Compound; Functional; Interfacial energy σ [J/m2]
interface between Tb and AlGaN2(10-10); r²SCAN; -2.96